Computed values

- Al₃Pt₅ (Cmmm, orthorhombic): DFT-PBEsol lowest optical phonon at the zone centre (negative if imaginary) 44.49 cm⁻¹
- Ba2BiPO6 (Fm-3m): DFT-PBEsol lowest optical phonon at the zone centre (negative if imaginary) 107.8 cm⁻¹, mean electronic relative permittivity 5.386, long-wavelength refractive index (mean over directions) 2.321, birefringence (extraordinary less ordinary index) 0.000
- CoNb₈ (I4/mmm, tetragonal): MACE-MPA-0 (machine-learned potential) lowest optical phonon at the zone centre (negative if imaginary) 93.55 cm⁻¹
- AsB₃InSb₃ (Pmm2, orthorhombic): PET-MAD-S 1.6 (machine-learned potential) lowest optical phonon at the zone centre (negative if imaginary) 36.69 cm⁻¹
- BrIrTe (P3m1, trigonal): DFT (LDA) lowest optical phonon at the zone centre (negative if imaginary) 127.0 cm⁻¹
- Be₃Cd₂Te₅ (I4̄m2, tetragonal): DFT-PBEsol lowest optical phonon at the zone centre (negative if imaginary) 33.72 cm⁻¹
- BeCdSSe (R3m, rhombohedral): PET-OMat-S (machine-learned potential) lowest optical phonon at the zone centre (negative if imaginary) 28.23 cm⁻¹
- GeSi₅ (P3̄m1, trigonal): DFT-r2SCAN lowest optical phonon at the zone centre (negative if imaginary) 62.61 cm⁻¹
- GaHgSSb (R3m, rhombohedral): SevenNet-l3i5 (machine-learned potential) lowest optical phonon at the zone centre (negative if imaginary) 32.16 cm⁻¹
- Ca4PS2Cl (I4/mmm): PET-OMAD-S (machine-learned potential) lowest optical phonon at the zone centre (negative if imaginary) 111.4 cm⁻¹
- CoPd₇ (Fm3̄m, cubic): DFT-PBEsol lowest optical phonon at the zone centre (negative if imaginary) 78.81 cm⁻¹
- GaAlTe2 (P-6m2): PET-OMAD-S+D3(BJ) (machine-learned potential) lowest optical phonon at the zone centre (negative if imaginary) 21.34 cm⁻¹